BaCu3V2O8(OH)2 (space group C2/m) was studied in r²SCAN, where its largest atomic moment equals 0.68 μB, its magnetisation equals 0.00 T and its lead of parallel spins over the best other order equals -13 meV per magnetic atom. monoclinic CaNi₃O₆ (space group C2/m) was studied in r²SCAN+rVV10, where its largest atomic moment equals 1.59 μB, its magnetisation equals 0.00 T and its lead of parallel spins over the best other order equals -8 meV per magnetic atom. hexagonal Co₃Be₂B₄ (space group P6/mmm) was studied in r²SCAN, where its largest atomic moment equals 0.92 μB, its magnetisation equals 0.47 T, its size of the spin polarisation at Fermi level equals 15 % and its lead of parallel spins over the best other order equals 8 meV per magnetic atom. monoclinic FeReF₇ (space group Cm) was studied in r²SCAN+U, where its largest atomic moment equals 3.85 μB, its magnetisation equals 0.18 T and its lead of parallel spins over the best other order equals -64 meV per magnetic atom. monoclinic Mn₂Fe₆O₁₁ (space group C2/m) was studied in r²SCAN+rVV10, where its largest atomic moment equals 3.76 μB, its magnetisation equals 0.00 T and its lead of parallel spins over the best other order equals -238 meV per magnetic atom. Within r²SCAN, cubic GdZrIr₄ (space group F4̄3m) is found to have a largest atomic moment of 7.08 μB, a magnetisation of 0.79 T, a size of the spin polarisation at Fermi level of 2 % and a lead of parallel spins over the best other order of 7 meV per magnetic atom. Within r²SCAN, orthorhombic LiCrVO₃ (space group Imm2) is found to have a largest atomic moment of 2.52 μB, a magnetisation of 0.11 T, a size of the spin polarisation at Fermi level of 19 % and a lead of parallel spins over the best other order of -191 meV per magnetic atom. tetragonal LaCoNiP₂ (space group I4̄m2) was studied in r²SCAN, where its largest atomic moment equals 1.20 μB, its magnetisation equals 0.25 T, its size of the spin polarisation at Fermi level equals 6 % and its lead of parallel spins over the best other order equals 6 meV per magnetic atom. Na2MnO2 (space group P-1) was studied in r²SCAN, where its largest atomic moment equals 3.67 μB and its magnetisation equals 0.00 T. Within r²SCAN+rVV10, LiTl2WCl6 (space group Fm-3m) is found to have a largest atomic moment of 1.75 μB, a magnetisation of 0.00 T and a lead of parallel spins over the best other order of -16 meV per magnetic atom. Within r²SCAN, PaAu2 (space group P6/mmm) is found to have a largest atomic moment of 0.89 μB, a magnetisation of 0.00 T, a size of the spin polarisation at Fermi level of 0.0 % and a lead of parallel spins over the best other order of -10 meV per magnetic atom. Within r²SCAN+rVV10, monoclinic cobalt(II) hydroxide (space group C2/m) (remark: the magnetic order is undecided) is found to have a largest atomic moment of 2.57 μB and a magnetisation of 0.39 T. Zr2FeCo3 (space group R-3m) was studied in GGA-PBE, where its largest atomic moment equals 1.95 μB, its magnetisation equals 0.42 T, its size of the spin polarisation at Fermi level equals 33 % and its lead of parallel spins over the best other order equals 8 meV per magnetic atom. Within GGA-PBE, triclinic Na₃Mn₂Si₂O₈ (space group P1) is found to have a largest atomic moment of 3.47 μB, a magnetisation of 0.50 T, a size of the spin polarisation at Fermi level of 100 % and a lead of parallel spins over the best other order of 6 meV per magnetic atom. tetragonal NpRh₂Al₂ (space group I4/mmm) was studied in GGA-PBE, where its largest atomic moment equals 3.57 μB, its magnetisation equals 0.00 T, its size of the spin polarisation at Fermi level equals 0.0 % and its lead of parallel spins over the best other order equals -39 meV per magnetic atom. Within r²SCAN+rVV10, tetragonal ZrFe₄P₂ (space group P4₂/mnm) is found to have a largest atomic moment of 2.44 μB, a magnetisation of 1.21 T, a size of the spin polarisation at Fermi level of 42 % and a lead of parallel spins over the best other order of 41 meV per magnetic atom. CoMnO4 (space group I41md) was studied in r²SCAN+U (remark: the magnetic order is undecided), where its largest atomic moment equals 2.46 μB, its magnetisation equals 0.00 T and its lead of parallel spins over the best other order equals -34 meV per magnetic atom. monoclinic potassium hexafluorocobaltate(III) (space group C2/m) was studied in r²SCAN+U (remark: the magnetic order is undecided), where its largest atomic moment equals 3.16 μB, its magnetisation equals 0.00 T and its lead of parallel spins over the best other order equals 0.0 meV per magnetic atom. Within r²SCAN, monoclinic Cu₂Hf₃F₁₅ (space group P2/m) is found to have a largest atomic moment of 0.42 μB, a magnetisation of 0.03 T, a size of the spin polarisation at Fermi level of 100 % and a lead of parallel spins over the best other order of 0.0 meV per magnetic atom. Within r²SCAN+U, monoclinic FeRhF₈ (space group C2/m) is found to have a largest atomic moment of 3.77 μB, a magnetisation of 0.27 T and a lead of parallel spins over the best other order of -51 meV per magnetic atom. Within r²SCAN, monoclinic Mn₂CoAs₂ (space group P2₁/m) is found to have a largest atomic moment of 3.98 μB, a magnetisation of 0.00 T, a size of the spin polarisation at Fermi level of 0.0 % and a lead of parallel spins over the best other order of -37 meV per magnetic atom. cubic Co₂HfGe (space group Fm3̄m) was studied in r²SCAN, where its largest atomic moment equals 1.19 μB, its magnetisation equals 0.43 T, its size of the spin polarisation at Fermi level equals 100 % and its lead of parallel spins over the best other order equals 142 meV per magnetic atom. Within r²SCAN+rVV10, orthorhombic Mn₂O₃(OH) (space group Pmn2₁) is found to have a largest atomic moment of 3.15 μB, a magnetisation of 0.07 T, a size of the spin polarisation at Fermi level of 39 % and a lead of parallel spins over the best other order of -15 meV per magnetic atom. Within r²SCAN, LaNiPt4 (space group P6/mmm) is found to have a largest atomic moment of 0.81 μB, a magnetisation of 0.12 T, a size of the spin polarisation at Fermi level of 13 % and a lead of parallel spins over the best other order of 5 meV per magnetic atom. orthorhombic LaCoRu₂B₂ (space group Cmmm) was studied in r²SCAN, where its largest atomic moment equals 0.72 μB, its magnetisation equals 0.00 T, its size of the spin polarisation at Fermi level equals 0.0 % and its lead of parallel spins over the best other order equals -9 meV per magnetic atom. orthorhombic CuMnO₃ (space group Pnma) was studied in r²SCAN, where its largest atomic moment equals 2.35 μB, its magnetisation equals 0.46 T, its size of the spin polarisation at Fermi level equals 100 % and its lead of parallel spins over the best other order equals 11.7 meV per magnetic atom. Within r²SCAN, triclinic Ag₃F₈ (space group P1̄) is found to have a largest atomic moment of 0.53 μB, a magnetisation of 0.00 T and a lead of parallel spins over the best other order of -3 meV per magnetic atom. Within r²SCAN+U, orthorhombic Ba₅LaNi₂O₁₀ (space group Fmm2) (remark: the magnetic order is undecided) is found to have a largest atomic moment of 1.85 μB, a magnetisation of 0.00 T, a size of the spin polarisation at Fermi level of 0.0 % and a lead of parallel spins over the best other order of -3 meV per magnetic atom. orthorhombic TcOCl₂F (space group Immm) was studied in vdW-DF3-opt2 (remark: the magnetic order is undecided), where its largest atomic moment equals 0.57 μB, its magnetisation equals 0.16 T, its size of the spin polarisation at Fermi level equals 61 % and its lead of parallel spins over the best other order equals -2 meV per magnetic atom. orthorhombic Cu₃Ru₄O₁₂ (space group Cmmm) was studied in r²SCAN, where its largest atomic moment equals 0.98 μB, its magnetisation equals 0.00 T and its lead of parallel spins over the best other order equals -73 meV per magnetic atom. Within r²SCAN+U, monoclinic CrGeO₄ (space group Cm) is found to have a largest atomic moment of 1.91 μB, a magnetisation of 0.41 T, a size of the spin polarisation at Fermi level of 100 % and a lead of parallel spins over the best other order of 19 meV per magnetic atom. Within r²SCAN+U, Ac2NiCoO6 (space group P4/mmm) is found to have a largest atomic moment of 1.88 μB, a magnetisation of 0.29 T, a size of the spin polarisation at Fermi level of 100 % and a lead of parallel spins over the best other order of 41 meV per magnetic atom.